crystal	symmetry	method	mean atomic volume [Å³ per atom]
monoclinic AgRuF5	C2/c	DFT (r2SCAN)	16.1
orthorhombic K4Zn2SnSi	Amm2	DFT (r2SCAN)	33.1
cubic Hf2RuRh	Fm-3m	DFT (r2SCAN)	17.0
orthorhombic SrTeS3	Pna21	r2SCAN+rVV10	26.7
orthorhombic Ti5Au6Zn	Immm	DFT (r2SCAN)	16.8
monoclinic La3Mg2Ag4	C2/m	DFT (r2SCAN)	25.5
tetragonal BaAgCu2F8	I-4	DFT (r2SCAN)	13.4
SrHgSiS4	Ama2	r2SCAN+rVV10	23.8
trigonal La2Ag2GeSi	P3m1	DFT (r2SCAN)	23.9
monoclinic Ca3Rh4Ga2	C2/m	DFT (r2SCAN)	20.2
Hf4AuZn	P4/mmm	DFT (r2SCAN)	19.9
monoclinic Cu2Ag2Zn3	C2/m	DFT (r2SCAN)	14.1